[r²SCAN] wurtzite ZnO [P6₃mc, hexagonal], substitutional vanadium impurity at the Zn site: distance from the V atom to its nearest neighbour, O (charge +3) = 1.74 Å, displacement of the V atom from the lattice site (charge +3) = 0.02 Å, distance from the V atom to its nearest neighbour, O (charge +2) = 1.82 Å, displacement of the V atom from the lattice site (charge +2) = 0.03 Å, distance from the V atom to its nearest neighbour, O (charge +1) = 1.92 Å, displacement of the V atom from the lattice site (charge +1) = 0.03 Å